DFT results

Within PET-OMAD-S (machine-learned potential), RbMgAuSe2 (space group Cmme) (remark: without LO-TO splitting) is found to have a highest-frequency Γ mode without LO–TO splitting of 325 1/cm. Within r2SCAN, FeCo2Rh (space group I-4m2) (under 4 GPa pressure) is found to have a cell volume per atom of 11.9 A^3/atom. Within evGW0@r2SCAN, CdHgZn2Te4 (space group P-42m) is found to have a computed band-gap energy of 1.33 eV. ScInBiO2 (space group I4mm) was studied in LDA, where its cell volume per atom equals 17.5 A^3/atom.